With r²SCAN+rVV10, we obtain for a gain peak (mostly the antisymmetric deformation of CH3 bonded to N; the higher in wavenumber of 2 such) in the infrared difference spectrum (after less before, reacting groups only, field normal to the surface, 20 cm-1 line width) of the step Si-H* + Hf(NEtMe)4 → Si-Hf(NEtMe)3* + HNEtMe on H/Si(111) at 1 ML coverage (one H atop each surface Si) (slab model with a cell area of 1.2 nm²) (remark: the product may have lower forms) a harmonic frequency ω of 1503 cm-1.
Calculations on the band of the Mo-O stretch of O bonded to Mo and Si (mixed with the Si-O stretch of O bonded to Mo and Si; one mode per cell) at the reacting site after the step O-MoCl4* + NH3 → O-MoCl3(NH2)* + HCl (earlier: MoCl5 binds at O-H and loses Cl as HCl) on α-cristobalite SiO<sub>2</sub>(101) slab bearing 4.9 single silanols (≡Si-OH) per square nanometer of surface (slab model with a cell area of 1.6 nm²) with r²SCAN+rVV10 (remark: such values missed their lab check in r2SCAN+rVV10; the product may have lower forms) yield a harmonic frequency ω of 970 cm-1 and a harmonic wavenumber after deuteration (H → D) of 969 cm-1.